DFT results

Within DFT-r2SCAN, the (100) facet of GeO6Ti2 (space group P4_2/mnm) is found to have a surface energy of 0.97 J/m^2.

The (103) surface of CaSb2S4 (space group Pnma) was studied in r²SCAN+rVV10, where its surface energy equals 0.41 J/m^2.

The (10-13) surface of VPt3 (space group P63/mmc) was studied in DFT-r2SCAN, where its surface energy equals 1.94 J/m^2.

The (121) facet of BiNbO4 (space group C2/c) was studied in DFT-r2SCAN, where its surface energy equals 0.54 J/m^2.

The (21-30) facet of BeTe (space group P6_3mc) was studied in r²SCAN+rVV10, where its surface energy equals 0.63 J/m^2.

The (001) facet of AlGaO4Zn (space group Imma) was studied in DFT-r2SCAN, where its surface energy equals 1.54 J/m^2.

The (101) facet of MoO6Pb3 (space group Pnma) was studied in DFT-r2SCAN, where its surface energy equals 0.31 J/m^2.

The (112) facet of Re4Ta5V (space group P4/mmm) was studied in DFT-PBEsol, where its surface energy equals 3.46 J/m^2.

The (201) facet of B20 CoSi (space group P2_13) (without spin polarization) was studied in DFT-r2SCAN, where its surface energy equals 2.27 J/m^2.

The (111) facet of GdH2O2Y (space group I-42d) was studied in DFT-r2SCAN (remark: may be polar), where its surface energy equals 1.27 J/m^2.

Within r²SCAN+U, the (100) surface of tetragonal WO3 (space group P4/ncc) is found to have a surface energy of 0.71 J/m^2.

Within DFT-r2SCAN, the (111) facet of Al3FGe3O12Tl4 (space group P-43n) is found to have a surface energy of 0.77 J/m^2.